Q: What does r2SCAN molecular dynamics give for the recoil ejection of Cl from the surface of bare p(2×2) buckled-dimer (100) surface of silicon modified by adding 5.1 chlorine atoms per square nanometer (5.105 eV Cl recoil perpendicular to and away from the surface, outermost site, 1 Cl–Si surface bond, cell area 1.18 nm², 0 K, one run)?
A: The peak retarding force on the recoiling chlorine atom is 2.71 eV/Å, the height gained by the chlorine atom at the force maximum is 0.60 angstrom, the zenith angle of the direction of travel as the ejected Cl clears the surface is 23 °, the lateral kinetic energy of the Cl atom as it clears the surface is 0.06 eV, the E_kin of the slab at the instant the ejected Cl clears the surface is 0.36 eV and the displacement of the most displaced slab atom as the chlorine atom clears the surface is 0.47 angstrom.